DFT results

r²SCAN+rVV10 predicts that Ba<sub>3</sub>AgPuS<sub>6</sub> (space group R-3c) has a computed E<sub>gap</sub> of 0.6 eV.
HSE predicts that K<sub>2</sub>AuAlCl<sub>6</sub> (space group C2) has a computed E<sub>gap</sub> of 5.3 eV.
r²SCAN+rVV10 predicts that Fr<sub>2</sub>AgAsI<sub>6</sub> (space group Fm-3m) has a computed E<sub>gap</sub> of 0.5 eV.
r²SCAN+rVV10 predicts that Tl<sub>3</sub>LaY<sub>2</sub>Te<sub>6</sub> (space group C2/m) has a computed E<sub>gap</sub> of 0.9 eV.
HSE gives NiAs-type beryllium selenide a computed E<sub>gap</sub> of 1.1 eV. Measurements on BeSe (adamantine, F-43m) find a band gap of 4.3 eV (300 K).
HSE gives Bi4SnS7 (space group Cm) a computed E<sub>gap</sub> of 0.7 eV.
r²SCAN predicts that La<sub>2</sub>CuAlS<sub>5</sub> (space group Cmc2<sub>1</sub>) has a computed E<sub>gap</sub> of 1.4 eV.
HSE predicts that KLaSe<sub>2</sub> (space group R-3m) has a computed E<sub>gap</sub> of 3.0 eV.
r²SCAN predicts that HoPtGa (space group Pnma) (remark: 4f levels left out) has a computed E<sub>gap</sub> of 0.0 eV.
HSE gives EuEr<sub>2</sub>S<sub>4</sub> (space group Pnma) (remark: 4f levels left out) a computed E<sub>gap</sub> of 1.6 eV.
r²SCAN predicts that TiV<sub>5</sub>Ir<sub>2</sub> (space group P-4m2) has a computed E<sub>gap</sub> of 0.0 eV.
HSE gives La<sub>2</sub>CoHfO<sub>6</sub> (space group P2<sub>1</sub>/c) a computed E<sub>gap</sub> of 4.5 eV.
HSE predicts that ordered Mg<sub>0.5</sub>Zn<sub>0.5</sub>S (space group I-42d) has a computed E<sub>gap</sub> of 3.9 eV.
HSE predicts that Mg<sub>3</sub>PN (space group Pnma) has a computed E<sub>gap</sub> of 2.4 eV.
r²SCAN+U predicts that CaAc<sub>2</sub>VO<sub>6</sub> (space group P2<sub>1</sub>/c) has a computed E<sub>gap</sub> of 1.2 eV.
HSE gives AgIn4SbSe8 (space group R3m) a computed E<sub>gap</sub> of 0.0 eV.
HSE predicts that Cu2CdO3 (space group Pmmn) has a computed E<sub>gap</sub> of 2.5 eV.
HSE predicts that Bi<sub>5</sub>Cu<sub>2</sub>O<sub>12</sub> (space group C2/m) has a computed E<sub>gap</sub> of 0.0 eV.
HSE predicts that RbSnAs (space group P6<sub>3</sub>mc) has a computed E<sub>gap</sub> of 0.8 eV.
HSE predicts that Sr<sub>3</sub>CaCu<sub>4</sub>O<sub>8</sub> (space group Pmmm) has a computed E<sub>gap</sub> of 2.2 eV.
HSE predicts that TlCeI<sub>4</sub> (space group C2/m) has a computed E<sub>gap</sub> of 2.6 eV.
HSE gives RbLaZnBr<sub>6</sub> (space group P-31c) a computed E<sub>gap</sub> of 4.8 eV.
HSE predicts that BiNpCl<sub>6</sub> (space group R-3) has a computed E<sub>gap</sub> of 2.9 eV.
HSE gives Cu<sub>2</sub>MnCl<sub>6</sub> (space group P2<sub>1</sub>/c) a computed E<sub>gap</sub> of 1.6 eV.
HSE gives SrMg2BiSb (space group P3m1) a computed E<sub>gap</sub> of 1.4 eV.
r²SCAN+rVV10 gives BaCuTaSe<sub>4</sub> (space group P2<sub>1</sub>/m) a computed E<sub>gap</sub> of 1.2 eV.
HSE gives Cs8Sb2Se (space group Immm) a computed E<sub>gap</sub> of 1.1 eV.
r²SCAN gives Ta2CrFe (space group Fm-3m) a computed E<sub>gap</sub> of 0.0 eV.
r²SCAN+rVV10 predicts that Tl<sub>4</sub>YNp<sub>3</sub>S<sub>8</sub> (space group R-3m) has a computed E<sub>gap</sub> of 0.9 eV.
GW (G₀W₀@r²SCAN) gives CsBrF4 (space group Immm) a computed E<sub>gap</sub> of 7.5 eV.
HSE predicts that AlMoO(PO4)2 (space group P4/ncc) has a computed E<sub>gap</sub> of 3.5 eV.
r²SCAN gives La<sub>2</sub>IrCu<sub>3</sub> (space group Fmmm) a computed E<sub>gap</sub> of 0.0 eV.